Compound  System  Theory  Remark  Result
short-circuited capacitor of tetragonal P4mm BaTiO3(001) with Co-terminated CoAl(001) electrodes  17 cation planes thick, ending in BaO, CsCl-type CoAl strained to fit the film, abrupt single-domain model, planes counted from the interface that the polarization points away from  r²SCAN+rVV10  not checked against measurements  density of states at the Fermi level in cation plane 13 0.00037 per eV per cation; density of states at the Fermi level in cation plane 14 0.049 per eV per cation; density of states at the Fermi level in cation plane 15 0.0023 per eV per cation; density of states at the Fermi level in cation plane 16 0.25 per eV per cation; density of states at the Fermi level in cation plane 17 0.047 per eV per cation
amorphous In-Ga-Zn oxide (In:Ga:Zn = 1:4:1)  O atom (neighbours Ga at 1.83 Å (which has 4 O), Ga at 1.92 Å (4 O), Ga at 2.15 Å (5 O)), defect-free, quenched sample 2  r²SCAN  not checked against measurements; a learned potential made the glass  initial-state O 1s binding-energy shift (relative to its element's mean in the defect-free film) 0.22 eV
an isolated pair of neutral Cd and Ta atoms  lowest electronic state found, spin-unrestricted  scalar-relativistic r²SCAN  -  expectation value of S² (1.5 Å apart) 8.76; expectation value of S² (1.6 Å apart) 8.76; expectation value of S² (1.8 Å apart) 8.76; expectation value of S² (2 Å apart) 8.76; expectation value of S² (2.2 Å apart) 8.76; expectation value of S² (2.4 Å apart) 8.76
(10-14) surface of NiCl2 with one extra NiCl2 unit  reaction Ni(PMe3)* + 2 Cl* → NiCl2(PMe3)(g) at the added Ni atom (originally bonded to 4 Cl), 1.44 nm² cell  ωB97M-V//r²SCAN+rVV10  not checked against measurements; a structure isn't fully relaxed; another spin state is close in energy  desorption energy of the etch product 2.29 eV
gas-phase abstraction Nb((CH3)3CN)(N(CH3)2)3 + H → Nb(CH3C(CH2)(CH3)N)(N(CH3)2)3 + H2  -  ωB97M-V//ωB97X-D3(BJ)  -  Eckart tunneling factor at the highest transition state (100 °C) 3.7; Eckart tunneling factor at the highest transition state (200 °C) 2.2; Eckart tunneling factor at the highest transition state (300 °C) 1.7; Eckart tunneling factor at the highest transition state (400 °C) 1.5
amorphous Al2O3 with 7.2 OH per 100 Å² of surface  MoO2Cl2 adsorbed on a full inhibitor layer of phenol (bound by phenol + OH* → C6H5O* + H2O; 3.6 per nm²), less one molecule per cell,, 1.11 nm² cell  HSE06-D3(BJ)//r²SCAN+rVV10  not checked against measurements; one patch of a glass that a learned potential made; the slab has a lower form  molecular adsorption energy (negative if bound) -1.15 eV
O-covered RuAl(110) at a coverage of 4.0 O atoms/nm², starting from the clean surface  removal of one surface atom as Ru(g), 1.00 nm² cell  r²SCAN+rVV10  not checked against measurements; an upper bound; r2SCAN+rVV10's magnetism here may be an artefact; this coverage is unstable against its neighbours, or a lower structure was missed  removal energy (at the easiest site found, with any ligands taken from the surface) 6.97 eV
amorphous SiCN:H dielectric whose H atomic fraction is 21% (represented by Si46N32C26H28)  one Ne atom, at one cell's lowest site, centred 2.34 Å from the nearest atom of the undisturbed glass, closest contact Ne to H 2.35 Å, at rest  r²SCAN+rVV10  the glass is a bond-switching model; bonds of the glass change; counted from a lower form of the glass  harmonic wavenumber of the guest with the glass held still (highest mode) 70 cm-1; harmonic wavenumber of the guest with the glass held still (2nd highest mode) 30 cm-1
gas-phase electron-impact dissociative ionization IrBr(CO)3 + e⁻ → CO⁺ + IrBr(CO)2 + 2e⁻  -  r²SCAN-D4//ωB97X-D3(BJ)  not checked against measurements  thermochemical threshold energy at 0 K 15.44 eV
bare Ru(0001) slab  reaction Hf(NEtMe)4 → Hf(NEtMe)3* + NEtMe* (Hf(NEtMe)4 = tetrakis(ethylmethylamido)hafnium) at a full inhibitor layer of butylphosphonic acid (bound by BuPO3H2 → PC4H10O3* + ½ H2; 5.7 per nm²), 1.57 nm² cell  rev-vdW-DF2//r²SCAN+rVV10  not checked against measurements; a surface atom is drawn up, over an unknown barrier; the reference layer relaxed to a lower form; the top may be a constrained point on the way into the layer  transition-state energy (relative to the separated reactants) 6.61 eV; shift of the transition-state energy by the inhibitor (inhibited less uninhibited surface, each at its best site) 8.92 eV
β-Si3N4(0001) terminated with 6.0 OH and 6.0 NH groups per nm²  reaction O-H* + SiMe3(NMe2) → O-SiMe3* + HNMe2 (first ligand exchange), 1.50 nm² cell  ωB97M-V//r²SCAN+rVV10 with a CCSD(T) cluster correction  not checked against measurements  adsorption energy before reaction (negative if bound) -0.88 eV; reaction energy (from the separated reactants to the separated products) -1.00 eV; reaction energy (from the separated reactants to the adsorbed products, before desorption) -1.80 eV; desorption energy of the gaseous product 0.80 eV
gaseous tBu-dad⁺  doublet, cation of: 1,4-di-tert-butyl-1,4-diazabutadiene  ωB97X-D3(BJ)  the ion is at best metastable  lowest Hirshfeld spin population on one N atom -0.02; highest Hirshfeld spin population on one N atom 0.68; lowest Hirshfeld spin population on one CH group 0.08; highest Hirshfeld spin population on one CH group 0.09